DFT results

[DFT-PBEsol] Hg3Zn2Se2Te3 (space group Imm2): bulk elastic modulus = 49 GPa